Formula; Space group; Method; Remark; Highest-frequency Γ mode without LO–TO splitting [1/cm]
OsPd8; I4/mmm; PBEsol; without LO-TO splitting; 211